## CaUO4 (R-3m)
r2SCAN meta-GGA results
electronic permittivity: 5.64

## NaAsS2 (#43)
DFT (PBEsol) results
electronic permittivity: 8.91
lowest optical vibration at Γ: -18 cm⁻¹
highest vibration at Γ, with the longitudinal shift: 342 cm⁻¹

## LiBF4 (Cmcm)
r2SCAN meta-GGA results
electronic permittivity: 1.82
lowest optical vibration: 62 cm⁻¹
highest vibration at Γ, with the longitudinal shift: 1234 cm⁻¹
frequency of Li in step with its own copies: 336 cm⁻¹

## CsHgScSe3 (#63)
r2SCAN meta-GGA results
electronic permittivity: 6.36

## rhombohedral K2LiAlF6
r2SCAN meta-GGA results
electronic permittivity: 2.00

## NaNbO3 (Pmc21)
r2SCAN meta-GGA results
electronic permittivity: 5.02

## Th(CN2)2 (#139)
r2SCAN meta-GGA results
electronic permittivity: 4.67

## HfTi2S6 (#148)
r2SCAN meta-GGA results
electronic permittivity: 11.17
lowest optical vibration at Γ: 60 cm⁻¹
highest vibration at Γ, with the longitudinal shift: 372 cm⁻¹
mean frequency of the polar vibrations: 119 cm⁻¹

## HoCuSnCl6 (#143)
r2SCAN meta-GGA results
electronic permittivity: 3.35
lowest optical vibration at Γ: 48 cm⁻¹
highest vibration at Γ, with the longitudinal shift: 297 cm⁻¹
mean frequency of the polar vibrations: 96 cm⁻¹

## Tl2SnCl6 (Fm-3m)
r2SCAN meta-GGA results
electronic permittivity: 3.75

## LiCuF4 (I4/mcm)
r2SCAN meta-GGA results
electronic permittivity: 3.08

## MgAl2Se4 (#166)
r2SCAN meta-GGA results
electronic permittivity: 5.25

## NaAlS2 (#33)
r2SCAN meta-GGA results
electronic permittivity: 3.78

## Pb(SCN)2 (#15)
r2SCAN meta-GGA results
electronic permittivity: 5.14

## RbHgGeF6 (#12)
HSE06 hybrid DFT results
electronic permittivity: 2.25
lowest optical vibration at Γ: -14 cm⁻¹
highest vibration at Γ, with the longitudinal shift: 659 cm⁻¹

## ThCu2P2 (#164)
r2SCAN meta-GGA results
electronic permittivity: 21.17